Simulation summary

When Co2Rh (Fd-3m) is calculated with r2SCAN meta-GGA, the net magnetic moment μ is 1.62 μB/atom. When Li2Y2Ge2Mo9O24 (R-3m) is calculated with r²SCAN+rVV10, the net magnetic moment μ is 0.00 μB/atom. When AgBi2SbO6 (Pc) is calculated with r²SCAN+rVV10, the net magnetic moment μ is 0.00 μB/atom. We ran r2SCAN meta-GGA on MgTa (Pmma) and found that its net magnetic moment μ is 0.00 μB/atom. We ran r²SCAN+U on Cu1 O6 Sb1 Sr2 (I4/m) and found that its net magnetic moment μ is 0.00 μB/atom. We ran r2SCAN meta-GGA on Ca1 O1 Zr1 (I4_1md) and found that its net magnetic moment μ is 0.00 μB/atom. When Al3 Mn1 Ru2 (P-3m1) is calculated with r2SCAN meta-GGA, the net magnetic moment μ is 0.00 μB/atom. When F6 Nb1 Ti1 (P-1) is calculated with r²SCAN+U, the net magnetic moment μ is 0.38 μB/atom. When Al2 Co1 Ga1 (Pnma) is calculated with r2SCAN meta-GGA, the net magnetic moment μ is 0.00 μB/atom. When Fe2 Ga1 La6 (Immm) is calculated with r2SCAN meta-GGA, the net magnetic moment μ is 0.01 μB/atom. We ran r²SCAN+rVV10 on BiTe3 (R-3m) and found that its net magnetic moment μ is 0.00 μB/atom. When Si2O3NH (P21) is calculated with r²SCAN+rVV10, the net magnetic moment μ is 0.00 μB/atom.